DFT results

According to HSE06 hybrid DFT, YPaS4 (C2/m) has a calculated energy gap of 2.42 eV. At the GW (G0W0@r2SCAN) level, ZnCaBaP2 (Cmc2_1) shows a calculated energy gap of 1.43 eV. According to r2SCAN+rVV10, C12H11Br2HgN9O (P-1) has a calculated energy gap of 3.29 eV. According to HSE06 hybrid DFT, C13H14CuN4O2S (P-1) has a calculated energy gap of 2.15 eV.